| Formula | Symmetry | System | Method | H height above the topmost atom of the film [Å] | Minimum distance between adsorbed H and its nearest Mo neighbor [Å] |
|---|---|---|---|---|---|
| molybdenum | #229 | free-standing (111) nanofilm (thickness 0.73 nm), 8 atomic layers, with 5.8 H atoms/nm² adsorbed in an ordered layer on the top face | DFT-r2SCAN | 0.95 | 1.85 |